DFT results

When Pt<sub>3</sub>In<sub>7</sub> [Im-3m] is calculated with DFT-r2SCAN, the first moment of the normalized platinum partial phonon density of states is 100 cm^-1 and the first moment of the normalized indium partial phonon density of states is 110 cm^-1.

When Al5Sb3Te3 [Pmm2] is calculated with r²SCAN+rVV10, the first moment of the normalized aluminum partial phonon density of states is 279 cm^-1, the first moment of the normalized antimony partial phonon density of states is 122 cm^-1 and the first moment of the normalized tellurium partial phonon density of states is 97 cm^-1.

We ran r²SCAN+rVV10 on KZnSb [P6<sub>3</sub>/mmc] and found that its first moment of the normalized potassium partial phonon density of states is 107 cm^-1, its first moment of the normalized zinc partial phonon density of states is 137 cm^-1 and its first moment of the normalized antimony partial phonon density of states is 107 cm^-1.

We ran r²SCAN+rVV10 on BiAlSe [P21/m] and found that its first moment of the normalized bismuth partial phonon density of states is 77 cm^-1, its first moment of the normalized aluminum partial phonon density of states is 276 cm^-1 and its first moment of the normalized selenium partial phonon density of states is 139 cm^-1.

We ran r²SCAN+rVV10 on 2H-NbS2 [P63/mmc] and found that its first moment of the normalized niobium partial phonon density of states is 195 cm^-1 and its first moment of the normalized sulfur partial phonon density of states is 280 cm^-1.

We ran DFT-r2SCAN on lithium hexafluorosilicate [P321] and found that its first moment of the normalized lithium partial phonon density of states is 336 cm^-1, its first moment of the normalized silicon partial phonon density of states is 568 cm^-1 and its first moment of the normalized fluorine partial phonon density of states is 364 cm^-1.

When GeB<sub>3</sub> [Imma] is calculated with DFT-r2SCAN, the first moment of the normalized germanium partial phonon density of states is 204 cm^-1 and the first moment of the normalized boron partial phonon density of states is 698 cm^-1.

When KAs<sub>4</sub>O<sub>6</sub>(N<sub>3</sub>) [P6/mmm] is calculated with DFT-r2SCAN, the first moment of the normalized potassium partial phonon density of states is 86 cm^-1, the first moment of the normalized arsenic partial phonon density of states is 230 cm^-1, the first moment of the normalized oxygen partial phonon density of states is 462 cm^-1 and the first moment of the normalized nitrogen partial phonon density of states is 584 cm^-1.

When vacancy-ordered double perovskite Rb2PdCl6 [Fm-3m] is calculated with r²SCAN+rVV10, the first moment of the normalized rubidium partial phonon density of states is 71 cm^-1, the first moment of the normalized palladium partial phonon density of states is 208 cm^-1 and the first moment of the normalized chlorine partial phonon density of states is 176 cm^-1.

When Ca<sub>3</sub>AsCl<sub>3</sub> [Pm-3m] is calculated with r²SCAN+rVV10, the first moment of the normalized calcium partial phonon density of states is 175 cm^-1, the first moment of the normalized arsenic partial phonon density of states is 161 cm^-1 and the first moment of the normalized chlorine partial phonon density of states is 134 cm^-1.

We ran DFT-r2SCAN on Cu<sub>2</sub>FeGeS<sub>4</sub> [I-42m] and found that its first moment of the normalized copper partial phonon density of states is 122 cm^-1, its first moment of the normalized iron partial phonon density of states is 175 cm^-1, its first moment of the normalized germanium partial phonon density of states is 198 cm^-1 and its first moment of the normalized sulfur partial phonon density of states is 274 cm^-1.

We ran r²SCAN+rVV10 on ordered CdTe<sub>0.2</sub>S<sub>0.8</sub> [R3m] and found that its DOS-weighted average phonon frequency ω<sub>av</sub> is 157 cm^-1, its Debye temp. (from avg. phonon frequency) is 301 K, its width of the largest phonon bandgap is 47 cm^-1, its vibrational energy at 0 K is 29.2 meV atom⁻¹ and its constant-volume specific heat (Cv, 298 K) is 0.286 J g⁻¹ K⁻¹.

We ran DFT-r2SCAN on Nb<sub>2</sub>V<sub>2</sub>C<sub>3</sub> [C2/m] and found that its first moment of the normalized niobium partial phonon density of states is 207 cm^-1, its first moment of the normalized vanadium partial phonon density of states is 291 cm^-1 and its first moment of the normalized carbon partial phonon density of states is 618 cm^-1.

We ran DFT-r2SCAN on Sc4AsTe3 [Cmmm] and found that its first moment of the normalized scandium partial phonon density of states is 170 cm^-1, its first moment of the normalized arsenic partial phonon density of states is 170 cm^-1 and its first moment of the normalized tellurium partial phonon density of states is 109 cm^-1.

We ran DFT-r2SCAN on rubidium difluorophosphate [Pnma] and found that its first moment of the normalized rubidium partial phonon density of states is 75 cm^-1, its first moment of the normalized phosphorus partial phonon density of states is 631 cm^-1, its first moment of the normalized oxygen partial phonon density of states is 480 cm^-1 and its first moment of the normalized fluorine partial phonon density of states is 332 cm^-1.

We ran DFT-r2SCAN on Cu<sub>2</sub>ScO<sub>4</sub> [C2/c] and found that its first moment of the normalized copper partial phonon density of states is 257 cm^-1, its first moment of the normalized scandium partial phonon density of states is 242 cm^-1 and its first moment of the normalized oxygen partial phonon density of states is 455 cm^-1.